- cubic MgPdCuGa in F-43m: DFT-HSE06 density of states N(E) averaged over approximately E_F ± 0.2 eV 0.247 states/eV per atom, mean carrier speed at the Fermi energy 13.18 10⁵ m/s, Hill-averaged shear modulus G_H 37.65 GPa, Hill-averaged Young's modulus 101.3 GPa, c11 130.7 GPa, c12 99.09 GPa
- tetragonal Hf3Se2 in I4/mmm, +1.5% strain along the [110] axis, no transverse cell relaxation: DFT (LDA) density of states N(E) averaged over approximately E_F ± 0.2 eV 0.349 states/eV per atom, ΔE vs. the undeformed cell 3.996 meV per atom, longitudinal stress in uniaxial tension (+) or compression (−) 4.147 GPa
- rhombohedral HfSiCSn in R3m: DFT-PBEsol density of states N(E) averaged over approximately E_F ± 0.2 eV 0.675 states/eV per atom, mean carrier speed at the Fermi energy 2.461 10⁵ m/s
- hexagonal Sc2Si in P6_3/mmc: HSE12+SOC density of states N(E) averaged over approximately E_F ± 0.2 eV 0.794 states/eV per atom
- Nb2Cu in P4/nmm, on the lattice of Nb2Au: DFT (LDA) density of states N(E) averaged over approximately E_F ± 0.2 eV 0.837 states/eV per atom
- orthorhombic W2CuRh in Pmm2: DFT-r2SCAN density of states N(E) averaged over approximately E_F ± 0.2 eV 0.621 states/eV per atom, mean carrier speed at the Fermi energy 4.375 10⁵ m/s, free-carrier plasma energy averaged over all directions 5.245 eV, bulk resistivity × MFP, directional mean 9.329 10⁻¹⁶ Ω m²
- hexagonal SrAg2Sn3 in P6/mmm: BLYP density of states N(E) averaged over approximately E_F ± 0.2 eV 0.442 states/eV per atom
- hexagonal TiS in P-6m2: MS-PBEl density of states N(E) averaged over approximately E_F ± 0.2 eV 0.157 states/eV per atom, mean carrier speed at the Fermi energy 2.452 10⁵ m/s
- orthorhombic CoCu5 in Cmmm, lattice fixed to that of PdCu5: WC density of states N(E) averaged over approximately E_F ± 0.2 eV 0.844 states/eV per atom, electron spin polarization in an energy window around E_F -64.84 %, maximum spin magnetic moment on a single atom 1.437 μ_B
- TiNb2Mn in Immm: r2SCAN+rVV10 density of states N(E) averaged over approximately E_F ± 0.2 eV 0.810 states/eV per atom, mean carrier speed at the Fermi energy 3.796 10⁵ m/s
- hexagonal WMoTiC3 in P-6: AM05 density of states N(E) averaged over approximately E_F ± 0.2 eV 0.707 states/eV per atom
- CuAg2SnTe4 in I-42m: MS0 density of states N(E) averaged over approximately E_F ± 0.2 eV 0.468 states/eV per atom
- tetragonal Ti3AuRh2 in P4/mmm: vdW-DF-cx density of states N(E) averaged over approximately E_F ± 0.2 eV 1.213 states/eV per atom, electron spin polarization in an energy window around E_F 0.10 %, maximum spin magnetic moment on a single atom 0.303 μ_B
- orthorhombic SrCaPt2Ga in Imm2, -1.5% biaxial strain parallel to (010): TM density of states N(E) averaged over approximately E_F ± 0.2 eV 0.398 states/eV per atom
- trigonal ordered GeS0.5SeTe0.5 in P3m1: LDA (VWN) density of states N(E) averaged over approximately E_F ± 0.2 eV 0.428 states/eV per atom
- monoclinic NbZn in P2_1/m: r2SCAN-L density of states N(E) averaged over approximately E_F ± 0.2 eV 0.644 states/eV per atom